{"formula": "LaNi₂Ge", "sg": "R-3m", "xc": "HSE", "remark": "doubtful: the average over energy may be far from the value at the Fermi level itself, and can even change the other way", "density of states N(E) averaged over approximately EF ± 0.2 eV [states/eV per atom]": 0.490}
{"formula": "Si₂CGe", "sg": "P3m1", "case": "+2.4% biaxial strain parallel to (0001)", "xc": "HSE", "density of states N(E) averaged over approximately EF ± 0.2 eV [states/eV per atom]": 0.104}
{"formula": "Ba₂Bi₃", "sg": "Immm", "case": "-2% biaxial strain parallel to (001)", "xc": "r²SCAN", "density of states N(E) averaged over approximately EF ± 0.2 eV [states/eV per atom]": 0.392, "strain energy [meV/atom]": 8.494, "direction-averaged in-plane stress σip (positive for tension) [GPa]": -1.815}
{"formula": "TaMoVCrC2", "sg": "P4mm", "case": "+1% uniaxial strain along [110]", "xc": "HSE", "density of states N(E) averaged over approximately EF ± 0.2 eV [states/eV per atom]": 0.420, "strain energy [meV/atom]": 2.137, "applied uniaxial stress (σ > 0 for tension) [GPa]": 5.743}
{"formula": "PdCu₄", "sg": "I4/m", "case": "+2.25% strain applied along the [001] axis", "xc": "r²SCAN+SOC", "density of states N(E) averaged over approximately EF ± 0.2 eV [states/eV per atom]": 0.309, "strain energy [meV/atom]": 1.535, "applied uniaxial stress (σ > 0 for tension) [GPa]": 1.860}
{"formula": "Ta₄NbW", "sg": "C2/m", "xc": "r²SCAN+D3(BJ)", "density of states N(E) averaged over approximately EF ± 0.2 eV [states/eV per atom]": 1.081}
{"formula": "Ba₂CaTaSe₆", "sg": "C2/m", "xc": "HSE", "density of states N(E) averaged over approximately EF ± 0.2 eV [states/eV per atom]": 0.247}
{"formula": "TiMo₃CN", "sg": "Imm2", "xc": "r²SCAN", "density of states N(E) averaged over approximately EF ± 0.2 eV [states/eV per atom]": 0.465, "directionally averaged bare plasma frequency [eV]": 4.099, "directionally averaged resistivity–mean free path product [10⁻¹⁶ Ω m²]": 12.09}
{"formula": "CaCrF₆", "sg": "R-3", "xc": "LDA+U", "density of states N(E) averaged over approximately EF ± 0.2 eV [states/eV per atom]": 0.886, "spin polarization near EF [%]": 100, "largest on-site spin moment [μB]": 2.104}
{"formula": "Ti₆RhNi", "sg": "Pm-3", "xc": "r²SCAN", "density of states N(E) averaged over approximately EF ± 0.2 eV [states/eV per atom]": 1.214}
{"formula": "TaVMoRu", "sg": "P4mm", "xc": "optB88-vdW", "density of states N(E) averaged over approximately EF ± 0.2 eV [states/eV per atom]": 0.489, "mean Fermi speed [10⁵ m/s]": 3.491}
{"formula": "Au₃AgZn₄", "sg": "R-3m", "case": "shear strain of +1.12% between the [0001] and [11-20] directions", "xc": "HSE03", "density of states N(E) averaged over approximately EF ± 0.2 eV [states/eV per atom]": 0.222, "strain energy [meV/atom]": 0.143, "shear stress [GPa]": 0.288}
{"formula": "Mg₂ScAg", "sg": "P4mm", "xc": "GGA-PBEsol", "density of states N(E) averaged over approximately EF ± 0.2 eV [states/eV per atom]": 0.596, "mean Fermi speed [10⁵ m/s]": 4.518, "VRH shear modulus G [GPa]": 27.12, "E_Hill [GPa]": 69.98, "elastic stiffness constant C11 [GPa]": 76.37, "elastic stiffness constant C12 [GPa]": 50.62}
{"formula": "TaNiCuAl", "sg": "F-43m", "xc": "GGA-PBEsol", "density of states N(E) averaged over approximately EF ± 0.2 eV [states/eV per atom]": 0.481, "mean Fermi speed [10⁵ m/s]": 4.394, "VRH shear modulus G [GPa]": 59.31, "E_Hill [GPa]": 161.4, "elastic stiffness constant C11 [GPa]": 232.5, "elastic stiffness constant C12 [GPa]": 173.4}
{"formula": "Ti₂HfCN₂", "sg": "I4/mmm", "xc": "SCAN", "density of states N(E) averaged over approximately EF ± 0.2 eV [states/eV per atom]": 0.358}
{"formula": "HfPdCuSn₂", "sg": "I-4m2", "xc": "GGA-PBEsol", "density of states N(E) averaged over approximately EF ± 0.2 eV [states/eV per atom]": 0.369}
{"formula": "TaPt₂Al", "sg": "P4/mmm", "xc": "AM05", "density of states N(E) averaged over approximately EF ± 0.2 eV [states/eV per atom]": 0.644, "mean Fermi speed [10⁵ m/s]": 4.559}
{"formula": "WMoSiGe₃", "sg": "Cm", "case": "-1% strain applied along the [100] axis", "xc": "GGA-PBEsol", "density of states N(E) averaged over approximately EF ± 0.2 eV [states/eV per atom]": 0.184, "strain energy [meV/atom]": 1.747, "applied uniaxial stress (σ > 0 for tension) [GPa]": -3.996}
{"formula": "Zr₂CTe", "sg": "P6₃/mmc", "xc": "GGA-PBEsol", "density of states N(E) averaged over approximately EF ± 0.2 eV [states/eV per atom]": 0.249, "VRH shear modulus G [GPa]": 101.1, "E_Hill [GPa]": 247.3, "elastic stiffness constant C11 [GPa]": 260.5, "elastic stiffness constant C12 [GPa]": 78.36, "elastic stiffness constant C13 [GPa]": 96.02}
{"formula": "Mn₃Ru", "sg": "Pm-3m", "xc": "r²SCAN", "remark": "doubtful: a missing or small moment may come from starting with too little spin, or none", "density of states N(E) averaged over approximately EF ± 0.2 eV [states/eV per atom]": 1.452}
{"formula": "NbPSe", "sg": "Immm", "xc": "optB88-vdW", "density of states N(E) averaged over approximately EF ± 0.2 eV [states/eV per atom]": 0.505}
{"formula": "VTi₂SiC₄", "sg": "P3m1", "xc": "HSE", "density of states N(E) averaged over approximately EF ± 0.2 eV [states/eV per atom]": 0.241}
{"formula": "Zn₇Sb", "sg": "P-6m2", "xc": "LDA", "remark": "doubtful", "density of states N(E) averaged over approximately EF ± 0.2 eV [states/eV per atom]": 0.376}
{"formula": "SnGe₃", "sg": "I-42d", "xc": "r²SCAN", "density of states N(E) averaged over approximately EF ± 0.2 eV [states/eV per atom]": 0.007}
{"formula": "LaLuP₂", "sg": "P4/mmm", "xc": "r²SCAN", "density of states N(E) averaged over approximately EF ± 0.2 eV [states/eV per atom]": 0.059}
{"formula": "ScTaB₄", "sg": "Immm", "xc": "LDA", "density of states N(E) averaged over approximately EF ± 0.2 eV [states/eV per atom]": 0.124}
{"formula": "Sc2InSe", "sg": "R-3m", "xc": "r²SCAN", "density of states N(E) averaged over approximately EF ± 0.2 eV [states/eV per atom]": 0.531, "mean Fermi speed [10⁵ m/s]": 4.055, "directionally averaged bare plasma frequency [eV]": 3.645, "intraband plasma frequency ωp (E ∥ ab) [eV]": 3.753, "c-axis unscreened plasma energy [eV]": 3.420, "directionally averaged resistivity–mean free path product [10⁻¹⁶ Ω m²]": 17.29}
{"formula": "TaWSe3Te", "sg": "P3m1", "xc": "PBEsol+SOC", "density of states N(E) averaged over approximately EF ± 0.2 eV [states/eV per atom]": 0.494}
{"formula": "YTiRh2", "sg": "P4/mmm", "xc": "HSE", "density of states N(E) averaged over approximately EF ± 0.2 eV [states/eV per atom]": 0.501, "mean Fermi speed [10⁵ m/s]": 4.389}
{"formula": "Sc₃Ru₃BP₂", "sg": "P-62m", "xc": "r²SCAN+SOC", "density of states N(E) averaged over approximately EF ± 0.2 eV [states/eV per atom]": 0.190}
{"formula": "VN₂S₆", "sg": "R3", "xc": "r²SCAN+rVV10", "density of states N(E) averaged over approximately EF ± 0.2 eV [states/eV per atom]": 0.387}
{"formula": "Pd₂AuCu₃", "sg": "P4/mmm", "xc": "r²SCAN", "density of states N(E) averaged over approximately EF ± 0.2 eV [states/eV per atom]": 0.259, "directionally averaged bare plasma frequency [eV]": 5.849, "intraband plasma frequency ωp (E ∥ ab) [eV]": 5.875, "c-axis unscreened plasma energy [eV]": 5.795, "directionally averaged resistivity–mean free path product [10⁻¹⁶ Ω m²]": 12.96, "resistivity–mean free path product in the basal plane [10⁻¹⁶ Ω m²]": 12.34}